Calculated properties

crystal	symmetry	system	method	remark	result
WSi2	I4/mmm, no. 139	interstitial H diffusion, at the highest saddle for diffusion within the (001) plane, H next to 2 Si and 1 W	DFT-r2SCAN	rough, from a coarse k-mesh	V_rel 3.9 Å3
TiSi2	P6_222, no. 180	C40 structure, in tension along [10-10], other stresses relaxed	DFT-PBEsol	-	true tensile stress at 15% strain 24.4 GPa; true tensile stress at 15.6% strain 24.2 GPa; true tensile stress at 15.9% strain 24.0 GPa; true tensile stress at 16.2% strain 23.3 GPa; true tensile stress at 17.5% strain 21.9 GPa
otherwise H-terminated Si(110)	-	reaction Ga(CH3)2* + H* → GaCH3* + CH4(g) (elimination from an adsorbed fragment; the group's CH3 leaves with the other site's H) at two bonded surface atoms (Ge-Ga(CH3)2 and Ge-H), 1.25 nm² cell	rev-vdW-DF2//r2SCAN+rVV10	not checked against measurements	barrier height ΔE‡ 1.69 eV; activation barrier for the reverse reaction, starting from the adsorbed products 1.32 eV
3C-SiC	-	Rh substitutional on Si (Rh_{Si}), 3C polytype, charge 0, spin 1/2, about C3v symmetry, nucleus: C with 3 Si at 1.86 Å and 1 Rh at 2.03 Å, 2.03 Å from the atom with the most spin	DFT-HSE06	-	¹³C isotropic hyperfine parameter a_iso 29.2 MHz; dipolar part of the ¹³C hyperfine interaction, (A∥ − A_iso)/2 18.0 MHz; Voronoi spin population of the atom 0.187 electrons; s-orbital spin population in the atom's PAW sphere 0.007 electrons; net p-electron spin within the atom's projector augmented-wave sphere 0.095 electrons
amorphous In-Ga-Zn oxide (In:Ga:Zn = 5:1:6)	-	O atom (neighbours In at 2.08 Å (which has 5 O), In at 2.21 Å (5 O), Zn at 2.22 Å (6 O), In at 2.40 Å (5 O)), defect-free, quenched sample 7	r2SCAN ΔSCF	not checked against measurements; a learned potential made the glass	O 1s binding energy relative to the average for oxygen in the defect-free film -0.18 eV
amorphous In-Ga-Zn oxide (In:Ga:Zn = 2:3:1)	-	O atom (bonded to 1 In and 2 Ga at 1.83 to 2.04 Å), defect-free, quenched sample 6	r2SCAN with semicore states	such values missed their lab check; a learned potential made the glass	¹⁷O quadrupolar coupling constant C_Q 4.58 MHz
reaction [Mn(C3H4N2)(H2O)5]²⁺ + C3H4N2 ⇌ [Mn(C3H4N2)2(H2O)5]²⁺ in aqueous solution	-	ligand, in any protonation state: pyrazole	ωB97M-V/C-PCM//B3LYP-D4 with no outer waters	the same calculation in ωB97M-V/SMD missed its lab check	base-10 logarithm of the binding constant K at 25 °C -2.4
alpha-Al2O3	-	Ta in an interstitial position (Ta_{i}), charge 0, spin 1/2, about C1 symmetry, nucleus: Al with 6 O at 1.83 to 2.05 Å, 2.96 Å from the atom with the most spin	DD-PBE0 on HSE06 geometries	the isotropic part lacks core polarization	²⁷Al isotropic hyperfine coupling constant 18.3 MHz; ²⁷Al dipolar hyperfine coupling b (A∥ = a_iso + 2b) 0.56 MHz
P-3m1 HfS2 doped with 1.7×10^21 cm^-3 Cl on S sites (5.56% substitution)	-	bulk layered crystal, periodic array of neutral dopants, at the undoped r2SCAN+rVV10 lattice, no spin-orbit coupling	TASK on r2SCAN+rVV10 geometries	not checked against measurements	folding-corrected band slope dE/dk at the Fermi surface relative to the undoped band's 0.93; unfolded spectral weight at the Fermi level 96 %; relative Cl weight in the band's Fermi-surface states 0.8 %; Fermi-surface band character from the original atom on the dopant site, before substitution 1.4 %
In–O bond cleavage in the indium silicate cluster model [In(OH)3–OSi(OH)3]⁻ by aqueous H3PO4	-	3 further explicit waters, etchant at 1 mol/L, a path on which the metal first binds the new group	LC-ωPBE-D3(BJ)/SMD//B3LYP-D4	this method missed its lab check; a structure keeps a stray imaginary mode; includes the metal's uptake of water; the metal may hold too few waters; forms with a further bridge, which can be much lower, were left out	Gibbs free energy of the first intermediate (bond intact, new non-water ligand on the metal) relative to the separated reactants at 25 °C -70.4 kJ mol⁻¹
MoO2I2(ads) → MoOI2(ads) + O(ads) on Mo(321) at a Si precoverage of 5.4 nm⁻²	-	1.11 nm² cell	rev-vdW-DF2	this method missed its lab check on clean surfaces' barriers; it may split as it lands	intrinsic activation energy of the surface step, from the adsorbed reactant 0.34 eV
aqueous Si-Si bond oxidation reaction SiH2(OH)-SiH3 + H2SO5 (cluster model of silicon)	-	3 further explicit waters, etchant at 1 mol/L, its parts already together, multistep oxidation	ωB97M-V/C-PCM//B3LYP-D4	this method missed its lab check	Gibbs free energy of the reactant complex relative to the separated reactants at 25 °C 18.2 kJ mol⁻¹; Gibbs free energy difference ΔG at 25 °C of transition state 1 (Si-O formation accompanied by H transfer) with respect to the sum of the isolated reactants 60.5 kJ mol⁻¹; free energy of the adduct intermediate relative to the isolated reactants at 25 °C 53.4 kJ mol⁻¹; ΔG(TS2) vs. separated reactants (Si–O forming, Si–Si and O–O breaking, 2 H transfers, 25 °C) 97.4 kJ mol⁻¹; Gibbs free energy of the product complex relative to the separated reactants at 25 °C -526.4 kJ mol⁻¹